Calculated properties

Cs2VOF4·H2O [C2/c, monoclinic] by HSE06 => theoretical least direct gap 4.18 eV
Bi2FeO(SeO3)2Cl3 [P21/m] by HSE06 => theoretical least direct gap 3.11 eV, theoretical band gap with spin-orbit coupling 2.99 eV
zinc-blende BePo [F-43m] by r2SCAN => theoretical least direct gap 2.21 eV, theoretical band gap with spin-orbit coupling 1.19 eV
Rb4ZnBi2 [R-3m, rhombohedral] by HSE06 => theoretical least direct gap 1.01 eV, theoretical band gap with spin-orbit coupling 0.52 eV, theoretical least direct gap with spin-orbit coupling 0.52 eV